First-principles data

[LAK on r2SCAN geometries] a-InGaZnO4 (cooling rate 3 K/ps), O atom (bonded to 2 In, 1 Ga and 1 Zn; 3.19 Å from the defect) at interstitial H (charge +1; as a hydroxyl; nearest metals Zn at 2.3 Å, Ga at 2.4 Å, Zn at 2.4 Å, In at 2.6 Å and Zn at 2.7 Å) (remark: such values missed their lab check; a learned potential made the glass): C_Q (e²qQ/h) of ¹⁷O = -2.79 MHz